Calculated properties

Calculations on Nb at the Σ13 symmetric tilt grain boundary of bcc Mo with boundary plane (431) and tilt axis [-111] (Γ = 1/1.01 atoms/nm²) with RPBE (remark: only its sign in r2SCAN was checked against measurements) yield a ΔW_sep per solute atom (Rice-Wang), solute at the most stable site of either fracture surface, negative for embrittlement of 0.13 eV.

Calculations on tungsten impurity at the CSL Σ5 (310)[001] symmetric tilt boundary in fcc copper (Γ = 1/0.81 atoms/nm²) with r2SCAN meta-GGA (remark: only its sign was checked against measurements) yield a Δ(2γ_int) per solute atom in the Rice-Wang model, solute in the as-cleaved position (negative = embrittling) of 1.63 eV and a change in work of separation per unit area (solute left in its as-cleaved position) of 0.32 J m-2.

Calculations on Mn at the (11-23)[1-100] symmetric tilt grain boundary of hcp Ru (Γ = 1/0.83 atoms/nm²) with r2SCAN meta-GGA (remark: only its sign was checked against measurements; the host has moments that may be an artifact) yield a ΔW_sep per solute atom (Rice-Wang), solute at the most stable site of either fracture surface, negative for embrittlement of -0.55 eV and a ΔW_sep (solute at its lowest-energy fracture-surface site) of -0.11 J m-2.